Computed values

cubic Mn<sub>12</sub>Mo<sub>12</sub>C<sub>5</sub> in F-43m
functional: r2SCAN
ΔH<sub>f</sub>: -0.01 eV/atom

K2Ba2SCl4 in Pm
functional: r2SCAN
ΔH<sub>f</sub>: -2.48 eV/atom

CH in P-3m1
functional: r2SCAN
ΔH<sub>f</sub>: -0.11 eV/atom

monoclinic Ga<sub>2</sub>BiO<sub>5</sub> in P2<sub>1</sub>/c
functional: r2SCAN+rVV10
ΔH<sub>f</sub>: -1.72 eV/atom

rhombohedral Ta<sub>3</sub>AlN<sub>6</sub> in R-3
functional: r2SCAN+rVV10
ΔH<sub>f</sub>: -1.35 eV/atom

triclinic Mo<sub>2</sub>YLaN<sub>6</sub> in P1
functional: r2SCAN
ΔH<sub>f</sub>: -1.08 eV/atom

trigonal B<sub>13</sub>O<sub>6</sub>S<sub>9</sub> in P3
functional: r2SCAN+rVV10
ΔH<sub>f</sub>: -1.20 eV/atom

monoclinic PtCuAgS<sub>2</sub> in P2<sub>1</sub>/c
functional: r2SCAN+rVV10
ΔH<sub>f</sub>: -0.30 eV/atom

trigonal RuAlBiTe<sub>5</sub> in P-3m1
functional: r2SCAN+rVV10
ΔH<sub>f</sub>: -0.24 eV/atom

rhombohedral Ru<sub>3</sub>S<sub>5</sub>F<sub>2</sub> in R-3
functional: r2SCAN+rVV10
ΔH<sub>f</sub>: -0.94 eV/atom

Sn2SiO6 in P21
functional: r2SCAN+rVV10
ΔH<sub>f</sub>: -2.27 eV/atom

Y2Zr2O7 in P-1
functional: r2SCAN
ΔH<sub>f</sub>: -3.82 eV/atom
experiment: Y2Zr2O7 (Fm-3m): formation enthalpy -985.18 kcal/mol (298 K)